First-principles data

cubic CdIn2S4 was studied in r2SCAN, where its distance to the convex hull equals 0.0 meV/atom, its cohesion energy equals 3.34 eV per atom and its crystal density equals 4.80 g/cm³. When it is measured, the density is 5 g/cm³. Within r2SCAN+U, βI-Li2CoSiO4 is found to have a distance to the convex hull of 0.0 meV/atom and a crystal density of 3.34 g/cm³. AlVO4 [P63mc, hexagonal] was studied in r2SCAN, where its distance to the convex hull equals 39 meV/atom, its cohesion energy equals 6.09 eV per atom and its crystal density equals 1.88 g/cm³. Within r2SCAN+U, BaMn2O3 [Immm, orthorhombic] is found to have a distance to the convex hull of 0.0 meV/atom and a crystal density of 5.75 g/cm³. Within r2SCAN+rVV10, Ca(BF4)2 [C2/m, monoclinic] is found to have a distance to the convex hull of 36 meV/atom, a cohesion energy of 5.44 eV per atom and a crystal density of 3.07 g/cm³. Within r2SCAN, BaMoO4 [Pnma, orthorhombic] is found to have a distance to the convex hull of 41 meV/atom, a cohesion energy of 5.89 eV per atom and a crystal density of 4.82 g/cm³. Experiment gives BaMoO4 (scheelite, I41/a) a density of 4.975 g/cm³. Within r2SCAN+U, MgZnMnO4 [Imma] is found to have a distance to the convex hull of 0.0 meV/atom and a crystal density of 4.85 g/cm³. Within r2SCAN, SrTb2O4 [Pnma, orthorhombic] (remark: 4f levels left out) is found to have a distance to the convex hull of 0.0 meV/atom and a crystal density of 7.53 g/cm³.